First-principles data

PET-MAD-S 1.6+D3(BJ) (machine-learned potential) run on Al3Ga3In2As8 in P3m1, P3m1 order with 40% unlike pairs finished: volume = 23.9 Å³ per atom
GGA-PBEsol run on Ni3CuBa2P8 in P-4m2 finished: volume = 17.5 Å³ per atom
PET-OMat-S (machine-learned potential) run on Bi2PbMg in P4/mmm finished: volume = 29.7 Å³ per atom
r²SCAN run on InB3AsPSb2 in I212121 finished: volume = 18.7 Å³ per atom
mBEEF run on CdSr2H6 in P-3m1 finished: volume = 13.1 Å³ per atom
optPBE-vdW run on C18H19F2FeN6O3S2 in Cc (remark: doubtful) finished: volume = 10.3 Å³ per atom
r²SCAN run on AgGdLa2 in I4/mmm finished: volume = 31.2 Å³ per atom
GGA-PBEsol run on Sn8Co4Mg4CaSr2Ba in I4/mmm finished: volume = 23.5 Å³ per atom
rev-vdW-DF2 run on Zr2SnSe3Te3 in P3m1 finished: volume = 27.9 Å³ per atom
HSE run on CuCoRhTa in F-43m finished: volume = 13.2 Å³ per atom
OFR2 run on RbYbSe2 in R-3m, +1% biaxial strain in the (0001) plane finished: volume = 29.0 Å³ per atom
HSE run on CoRhNi4Zn2C2 in I4/mmm finished: volume = 10.7 Å³ per atom